First-principles data

When a surface Hf atom (bonded to 4 O, and to C of the adsorbate; 0.8 Å below the adsorbate-free surface's top heavy atom) beside reacted AlMe3 (split into C2H6Al (on Hf and O) and CH3 (on Hf)) on clean (001) face of HfO₂ in the monoclinic phase (coverage 0.95 per nm²) is calculated with r2SCAN+rVV10 (remark: the surface is metastable, as it has a lower form; other products may be lower), the shortest bond length Hf-O is 1.93 Å, the longest bond length Hf-O is 2.20 Å and the bond length Hf-C (to the adsorbate) is 2.24 Å.